{"formula": "trigonal InSnO₃", "sg": "#162", "xc": "DD-r2SCANH", "calculated band gap [eV]": 2.94}
{"formula": "rock-salt YSe", "sg": "Fm-3m", "case": "+1.6% uniaxial strain along [001], other dimensions held", "xc": "M06-SX", "calculated band gap [eV]": 0.00, "experiment": "unstrained YSe (Fm-3m): band gap = 0 eV (a metal, no gap)"}
{"formula": "cubic K₃SeF", "sg": "#221", "xc": "WC", "calculated band gap [eV]": 2.26}
{"formula": "TaS2", "sg": "Fmm2", "xc": "HSE06+D3(BJ)", "calculated band gap [eV]": 0.00}
{"formula": "tetragonal Pt₅Ni₄Co", "sg": "#123", "case": "strained +1.8% in shear between [110] and [001]", "xc": "DFT (r2SCAN)", "calculated band gap [eV]": 0.00}
{"formula": "tetragonal Rb₃MnO₄", "sg": "#121", "case": "under 1 GPa pressure", "xc": "DD-r2SCANH", "calculated band gap [eV]": 5.66}
{"formula": "tetragonal Sb₂CrO₂S₃", "sg": "#139", "case": "magnetic moments reversed on every other (110) plane", "xc": "DFT (PBEsol)", "calculated band gap [eV]": 0.00}
{"formula": "rhombohedral AgIn₄", "sg": "#166", "xc": "optB88-vdW", "calculated band gap [eV]": 0.00}
{"formula": "monoclinic LiH₃O₂", "sg": "#12", "case": "biaxially strained by -1.5% in the (001) plane", "xc": "r2SCANh", "calculated band gap [eV]": 6.57}
{"formula": "orthorhombic In₆TaVO₈", "sg": "#25", "case": "under biaxial strain of +1.6% in the (001) plane, other dimensions fixed", "xc": "hybrid DFT (HSE06)", "calculated band gap [eV]": 2.09}
{"formula": "rhombohedral Hf₃Co₄Al", "sg": "#166", "xc": "hybrid DFT (HSE06)", "calculated band gap [eV]": 0.00}
{"formula": "Pb2Bi2S3Po2", "sg": "P-3m1", "xc": "mBEEF", "calculated band gap [eV]": 0.43}